PBE predicts that a (001)-oriented surface of Hf2TiN3 (I4/mmm, No. 139) (film 20.2 angstroms in thickness) has a surface energy of 1.16 J/m2.